Calculated properties

We ran HSE06 on a Si dangling bond (backed by three Si, a centre of the Pb family) with added H near the interface of SiO2 on a Si(110) substrate (at a depth of 0.9 Å in the Si from interface 2) (remark: one site in one model; a lower structure may be missing; this method missed its lab check) and found that its binding energy (positive if bound) relative to interstitial H 7.7 Å into the Si (Fermi level at the VBM of Si) is 1.75 eV, its binding energy (positive if bound) relative to interstitial H 7.7 Å into the Si (Fermi level at mid-gap of Si) is 2.47 eV and its binding energy (positive if bound) relative to interstitial H 7.7 Å into the Si (Fermi level at the CBM of Si) is 2.36 eV.